Cr2Co3Ir3 [P-6m2]; r²SCAN; modulus of the iridium nuclear quadrupole coupling e²Qq/h: 213 MHz; maximum iridium nuclear quadrupole resonance (NQR) frequency: 107 MHz